{"formula": "the reaction SiH3Cl* → SiH2Cl* + H* on Si-terminated MnP-type RhSi(011) (axes b < a < c) precovered with 12.6 Si per nm²", "case": "1.58 nm² cell", "xc": "optB88-vdW//rev-vdW-DF2", "remark": "the same calculation in rev-vdW-DF2 missed its lab check on clean surfaces' barriers; the search may have missed a lower arrangement of the layer", "activation barrier from the adsorbed reactant [eV]": 0.46, "reverse activation barrier from the separately adsorbed products [eV]": 1.19, "energy of the transition state relative to the gas-phase reactant [eV]": 0.03}
{"formula": "amorphous InGaZnO_x (In/Ga/Zn molar ratio 5/1/3)", "case": "8 Ga atoms, defect-free, quenched sample 6", "xc": "r2SCAN with semicore states", "remark": "such values missed their lab check; a learned potential made the glass", "mean size of the quadrupole coupling C_Q of ⁷¹Ga (over all) [MHz]": 19.2, "mean size of the quadrupole coupling C_Q of ⁷¹Ga (over the 4 bonded to 4 O) [MHz]": 18.8, "mean size of the quadrupole coupling C_Q of ⁷¹Ga (over the 3 bonded to 5 O) [MHz]": 19.1}
{"formula": "an As dangling bond (backed by one Al, one Ga and one In) near the interface of Al2O3 on As-terminated In0.5Ga0.5As(001)", "case": "1.0 Å into the In0.5Ga0.5As from interface 2, the lower As-terminated (001) face of In0.5Ga0.5As against Al2O3, total charge 0, reaction: As-H → bare As + H on a nearby anion", "xc": "RPBE", "remark": "one path at one site in one model; may include a change elsewhere in the stack; more than one step, with one saddle converged; not checked against measurements", "forward barrier [eV]": 1.03, "reverse barrier [eV]": 0.55}
{"formula": "alpha-aluminium oxide", "case": "point defect Mo_i, charge +1, spin 1/2, about Ci symmetry, nucleus: Al with 6 O at 1.83 to 2.00 Å, 2.85 Å from the atom with the most spin, mean of 2 alike", "xc": "r2SCAN on HSE06 geometries", "net spin on the atom (in its Voronoi cell) [electrons]": 0.004}
{"formula": "tin at the (001) twist boundary (Σ5) of fcc rhodium", "case": "substituting for Rh, 1.38 solute atoms per nm²", "xc": "r2SCAN + Landauer transport", "remark": "this method missed its lab check on pure metals' clean boundaries; may not be converged", "specific resistance added to the clean boundary's [fΩ m²]": 0.075, "specific resistance [fΩ m²]": 0.473, "mean electron reflection probability [%]": 53.0, "Landauer conductance per area [×10¹⁵ S/m²]": 1.120}
{"formula": "InN (0001) surface, 2×2, In adatoms, otherwise adsorbate-free", "case": "neutral Sb atom on N's site, 1.30 nm² cell", "xc": "rev-vdW-DF2//r2SCAN+rVV10", "remark": "r2SCAN+rVV10 missed its lab check; includes a rearrangement of the surface; its electronic state is in doubt", "segregation energy from the sixth atomic layer to the second atomic layer (negative if favourable) [eV]": -2.07, "segregation energy from the sixth atomic layer to the fourth atomic layer (negative if favourable) [eV]": -0.56}
{"formula": "vapor-phase conversion of Rh(CH2CHCH2)(CO)2 and Ga(CH3)3 into Rh(CH3)(CO)2 and Ga(CH2CHCH2)(CH3)2 by exchange of ligands", "xc": "collision-limit rate theory on ωB97M-V//ωB97X-D3(BJ)", "remark": "not checked against measurements; no saddle was found, and the real rate may be far lower", "log10 of an upper bound on the reaction probability per collision (100 °C, high-pressure limit)": -20.6, "log10 of an upper bound on the reaction probability per collision (200 °C, high-pressure limit)": -15.9, "log10 of an upper bound on the reaction probability per collision (300 °C, high-pressure limit)": -12.8, "log10 of an upper bound on the reaction probability per collision (400 °C, high-pressure limit)": -10.7}
{"formula": "the reaction Ni(CH2CHCH2)2* → Ni(CH2CHCH2)(CH2CHCH)* + H* on Si-terminated NiSi2(111) precovered with 7.8 Cl per nm²", "case": "1.15 nm² cell", "xc": "RPBE//rev-vdW-DF2", "remark": "the surface itself rearranges; the layer rearranges into a higher form than its reference, and a lower one may exist; it binds differently on the clean surface", "energy of the transition state less that on the clean surface, both relative to the gas [eV]": 3.49}
{"formula": "H interstitial at the coincidence-site-lattice interface between RuAl(110) and O-terminated α-SiO2(0001) (quartz)", "case": "one solute atom per 1.26 nm², matched at 10:6 surface cells, rotated by 0°, SiO2 strained by 1.1% and -1%", "xc": "PBEsol", "remark": "not checked against measurements; an idealized interface, with no sites tried inside the SiO2; the partner has distorted; the interface was relaxed in a higher electronic state", "segregation energy from an interstitial site in bulk RuAl (negative if bound) (most stable site) [eV]": -1.01}
{"formula": "ferroelectric orthorhombic hafnium dioxide", "case": "nearest-neighbor H_i–Ti_Hf pair, charge +2, spin 1/2, about C1 symmetry, nucleus: O with 1 Ti at 2.07 Å, 2 Hf at 2.16 to 2.31 Å and 1 O at 2.23 Å, with the most spin", "xc": "HSE06", "remark": "the electron may be partly the host's own", "isotropic ¹⁷O hyperfine coupling a [MHz]": -61.5, "axial ¹⁷O hyperfine coupling b (A∥ = a + 2b) [MHz]": -83.8, "quadrupole coupling eQVzz/h of ¹⁷O [MHz]": -7.40, "field-gradient asymmetry η": 0.15, "net spin on the atom (in its Voronoi cell) [electrons]": 0.528, "net s spin on the atom (in its PAW sphere) [electrons]": 0.011}
{"formula": "organosilica glass (SiCOH) with Si:CH3 = 3:1 (model composition Si30C10O55H30)", "case": "reaction Si-CH3 + CH3OH → Si-OCH3 + CH4 of one molecule with one Si-CH3 bond, at one 1.83 Å bond picked for a low product, with the attacked Si bonded to 3 O and 1 C, and the leaving C to 3 H and 1 Si at angles of 110°, 111° and 112° to the bond, at the transition state", "xc": "r2SCAN+rVV10", "remark": "the glass is a bond-switching model", "Bader charge of the attacked Si [e]": 3.21, "Bader charge of the leaving C [e]": -0.62, "Bader charge of the molecule's O [e]": -1.31, "Bader charge of the transferred H [e]": 0.51}
{"formula": "indium(III) phosphide (InP)", "sg": "No. 216", "case": "Bi on P's site at the P core of the 90° Shockley partial, Burgers vector 1/6⟨112⟩, line along ⟨110⟩, glide plane (111), core structure: glide set, with the double-period reconstruction, one defect per 16.7 Å of line", "xc": "dielectric-dependent r2SCAN hybrid on r2SCAN geometries", "remark": "the same calculation in r2SCAN missed its lab check in Si", "binding energy to the dislocation (positive if they attract, charge 0) [eV]": 0.54}
{"formula": "β-phase Si3N4 (0001) surface functionalized with NH2 at 6.0 groups/nm² and NH at 6.0 groups/nm²", "case": "etch step (*N)2(*NH)Sn(NH2) + HF(g) → (*N)2(*NH)SnF + NH3(g) (HF replacing NH2; Sn in place of the reacting Si atom), 1.50 nm² cell", "xc": "r2SCAN+rVV10", "remark": "not checked against measurements", "adsorption energy before reaction (negative if bound) [eV]": -0.90, "reaction energy (from the separated reactants to the separated products) [eV]": -0.67, "reaction energy (from the separated reactants to the adsorbed products, before desorption) [eV]": -0.93, "desorption energy of the gaseous product [eV]": 0.26}
{"formula": "adsorbate-free W (110) facet", "case": "C atom (bonded to H, 2 C and Ru, and to W of the surface) of intact adsorbed (benzene)(1,3-cyclohexadiene)ruthenium, coverage 0.88 per nm²", "xc": "r2SCAN ΔSCF on r2SCAN+rVV10 geometries", "remark": "its lab check passed, but had no case like this; partly dissociated, with a bond stretched by over 18%", "core-level C 1s binding energy (from the Fermi level, calibrated to one measured line) [eV]": 284.43}
{"formula": "gas-phase reaction InH2(SiH3) → InH2 + SiH3", "xc": "a collision-limit estimate on PBE0-D3(BJ)", "remark": "not checked against measurements", "log10 of an upper bound on the high-pressure rate constant in s⁻¹ (200 °C)": -11.2, "log10 of an upper bound on the high-pressure rate constant in s⁻¹ (300 °C)": -6.3, "log10 of an upper bound on the high-pressure rate constant in s⁻¹ (400 °C)": -2.9}
{"formula": "additional He atom in a-Ti37Al27C36", "case": "mean over cells, no tunneling", "xc": "RPBE + harmonic transition-state theory on rescaled r2SCAN geometries and vibrations", "remark": "not checked against measurements; a site's energy may be too low, if the glass itself settled; a cell of the glass isn't fully settled; the settled glass's own saddles weren't calculated, which makes the barrier unsure; a most stable site has a host atom moved to another place, and a lower one may have been missed; for H in metallic glasses such barriers are mostly above the measured ones; a learned potential made the glass; may be off by several orders of magnitude", "log10 of the diffusivity in m²/s (25 °C)": -28.6, "log10 of the diffusivity in m²/s (100 °C)": -24.1, "log10 of the diffusivity in m²/s (400 °C)": -16.3}